Computed values

[MS-PBEl] Ca2Ag4SnGe3 (Amm2) (remark: doubtful: it includes the strain energy of another functional's geometry): enthalpy of mixing ΔH_mix from the I4/mmm end members CaAg2Ge2 and CaAg2Sn2 = 5.904 meV per atom